Simulation summary

crystal, symmetry, case, theory, remark, effective mass of electrons [m_0]
Cs4RbCuSb2, R-3m, +2% uniaxial strain along [1-100], GLLB-SC, -, 0.26
beryllium selenide (BeSe), "P-3m1, #164", keeping the BeS lattice, rev-vdW-DF2, -, 0.50
AlGeTe3, P-31m, -, rev-vdW-DF2, doubtful, 0.10
Sn3S4Se2, -, "freestanding sheet, under an in-plane biaxial strain of +0.75%", DFT-r2SCAN, doubtful, 0.36
SrLaGaO4, I4mm, on the lattice of SrLaAlO4, DFT-PBEsol, -, 0.62
KLiCdO2, "C2/m, #12", -, DFT (LDA), -, 0.38
LiSb3O4Br2, Amm2, -2% biaxial strain in the (100) plane, DFT-r2SCAN, -, 0.57
carbon disulphide (CS2), "Pbcn, #60", -, DFT (LDA), -, 0.99